{"compound": "Sc1 Zn12", "space_group": "I4/mmm, #139", "method": "r2SCAN", "unscreened free-carrier plasma energy ħω_p [eV]": 5.78, "smallest principal Drude plasma energy ħω_p [eV]": 5.05, "energy of the lowest plasmon mode [eV]": 12.37, "solar absorptance at zero transmittance [%]": 33, "visible light transmittance of a 10 nm film [%]": 10, "spectral extent of optical hyperbolicity [eV]": 0.00}
{"compound": "La1 N4 Nb2 Ni1", "space_group": "Cmcm, #63", "method": "r2SCAN", "5d-projected electron count per La site in the occupied bands": 1.5, "E_F-referenced center of mass of the occupied La 5d partial DOS [eV]": -4.46, "4f-projected electron count per La site in the occupied bands": 0.3, "E_F-referenced center of mass of the occupied La 4f partial DOS [eV]": -2.82, "3d-projected electron count per Ni site in the occupied bands": 8.6, "E_F-referenced center of mass of the occupied Ni 3d partial DOS [eV]": -2.54}